DFT results

1T-VS2 (P-3m1) by r²SCAN+D4 => enthalpy of formation -1.04 eV/atom
LiSi2N3 (Cc) by hybrid DFT (HSE06) => calculated Eg^dir 6.03 eV
layered TiLiO2 by DFT (r2SCAN) => bulk modulus B0 131 GPa
monoclinic CrC3O6 (No. 15) by r²SCAN+U+rVV10 => max. atomic moment 2.44 μ_B, magnetization 0.00 T, magnetic energy difference ΔE = E_other − EFM (lowest-energy other order) -11 meV per magnetic atom
tetragonal YSe2F (No. 125) by r²SCAN+rVV10 => D_calc 4.97 g/cm3, energy above the convex hull of competing phases 116 meV atom⁻¹, cohesive energy 4.98 eV/atom
monoclinic IrNdPbLiO6 (No. 4) by DFT (r2SCAN) => enthalpy of formation -1.88 eV/atom
SiS2 (P42/nmc) by DFT (r2SCAN) => bulk modulus B0 28 GPa
chalcopyrite BeSiN2, temperature: 300 by DFT (r2SCAN) => r2SCAN-BTE phonon thermal conductivity at 300 K, maximised over all directions 204.76 W/mK, lattice contribution to the thermal conductivity at 300 K (directional average, single isotope per element, r2SCAN + BTE) 187.33 W/mK, four-phonon scattering fraction for heat-carrying modes at 300 K from the Boltzmann transport equation with r2SCAN 2.1 %, phonon mean free path at which the normalized cumulative κL reaches 0.5 (BTE with r2SCAN, T = 300 K) 178.9 nm, BTE-calculated LTC along the a axis at 300 K using r2SCAN 166.51 W/mK, b-axis lattice thermal conductivity at 300 K from the Boltzmann transport equation with r2SCAN 166.51 W/mK